N_O in a-InGaZnO4 (cooling rate 3 K/ps), mean over sites; r2SCAN (remark: a learned potential made the glass; not checked against measurements, and a related check on crystals missed; a single hole may be bound too weakly); effective two-electron correlation energy (U_eff) 0.25 eV